Computed values

According to RPBE//rev-vdW-DF2, the reaction AlH3(N(CH3)3)* → AlH2(N(CH3)3)* + H* on Al-terminated Al3Ti(110) precovered with 7.1 CH3 per nm² (slab area 1.4 × 10⁻¹⁴ cm² per cell) (remark: the layer has a lower arrangement that the search missed; the layer rearranges into a higher form than its reference, and a lower one may exist; the search may have missed a lower arrangement of the layer; the layer is metastable) has a transition-state energy relative to the gas-phase reactant of 1.17 eV and a difference in gas-referenced transition-state energy between the covered and clean surfaces (covered − clean) of 1.64 eV. According to r²SCAN+rVV10//rev-vdW-DF2, the reaction MoH2(EtCp)2* → MoH2(EtCp)* + (EtCp)* on Mo(110) precovered with 9.1 O per nm² (slab area 1.75 × 10⁻¹⁴ cm² per cell) (remark: the same calculation in rev-vdW-DF2 missed its lab check on clean surfaces' barriers) has a transition-state energy relative to the gas-phase reactant of -3.75 eV and a difference in gas-referenced transition-state energy between the covered and clean surfaces (covered − clean) of 1.09 eV. According to RPBE//rev-vdW-DF2, the reaction Si3H8* → SiH3SiH2* + SiH3* on Si-terminated PtSi(011) (axes b < a < c) precovered with 15.8 Si per nm² (1.58 nm² cell) (remark: the search may have missed a lower arrangement of the layer) has a transition-state energy relative to the gas-phase reactant of 1.47 eV. At the r²SCAN+rVV10//rev-vdW-DF2 level, the Ir(acac)3* → Ir(CH3C(O)CC(CH3)O)(acac)2* + H* step on iridium (211) bearing 5.5 adsorbed CH3 per nm² (1.82 nm² cell, acac: acetylacetonate) (remark: the same calculation in rev-vdW-DF2 missed its lab check on clean surfaces' barriers; any barrier to entering the layer is left out) shows a transition-state energy relative to the gas-phase reactant of -0.71 eV.